Calculated properties

Crystal  Symmetry  System  Functional  Remark  Result
VRu2Ga  Fm-3m  neutral V-on-Ga antisite, 32-atom cell  DFT-PBEsol  -  density of states within about 0.4 eV of the Fermi energy 0.446 states/eV per atom
Zn5NiPd  P4/mmm  neutral Zn interstitial (Zn_i), calculated in a cell of 28 atoms  r²SCAN+rVV10  -  density of states within about 0.4 eV of the Fermi energy 0.318 states/eV per atom
SrCaCu2P2  P-3m1  -  r²SCAN+rVV10  doubtful: the average over energy may be far from the value at the Fermi level itself, and can even change the other way  density of states within about 0.4 eV of the Fermi energy 0.143 states/eV per atom
L12 Cu3Pt  -  Fe dopant on a Cu site (Fe_Cu), sublattice concentration 1/24  DFT (LDA)  -  density of states within about 0.4 eV of the Fermi energy 0.473 states/eV per atom; spin polarization P close to the Fermi level -14.16 %; cell spin magnetic moment 3.917 μB; largest single-site spin moment (m_max) 2.986 μB
Hf3Sc2N4  P-3m1  -  DFT-r2SCAN  -  density of states within about 0.4 eV of the Fermi energy 0.290 states/eV per atom
Ni4Pd3Ge4  Imm2  -  v2-sregTM  -  density of states within about 0.4 eV of the Fermi energy 0.423 states/eV per atom
GaCuTa4  I422  -  SG4  -  density of states within about 0.4 eV of the Fermi energy 0.717 states/eV per atom
MgHfRh4Zn2  P4/mmm  neutral Hf vacancy, 32-atom cell  DFT-r2SCAN  -  density of states within about 0.4 eV of the Fermi energy 0.516 states/eV per atom